Simulation summary

1. an O vacancy near the interface of amorphous HfO2 on monolayer MoS2, 3.1 Å into the amorphous HfO2 from interface 1, at a site bonded to 3 Hf: TASK (remark: one site in one model; shallow levels aren't counted; a lower structure may be missing) stable charge across the gap of monolayer MoS2 2 e
2. dangling bond on oxygen bridging two aluminum atoms, with hydrogen introduced, near the interface of an amorphous Al2O3 film on a single layer of MoS2, 1.7 Å into the amorphous Al2O3 from interface 1: HISS (remark: one site in one model; shallow levels aren't counted; a lower structure may be missing) stable charge across the gap of monolayer MoS2 0.00 e
3. interstitial H near the interface of h-BN on monolayer MoS2, 3.6 Å into the h-BN from interface 2, bonded to 1 N at charge +1, bonded to 2 B at charge -1: HISS (remark: one site in one model; shallow levels aren't counted; includes a wider rearrangement of the stack) stable charge across the gap of monolayer MoS2 1 e